First-principles data

an NbOI2-type monolayer of HfOCl2, relaxed from a polar start / r2SCAN+rVV10 (remark: this method missed its lab check; it has no polar well; another form is lower than the polar one) / ferroelectric displacement of the metal cations along the M–O chain axis: 0.000 angstrom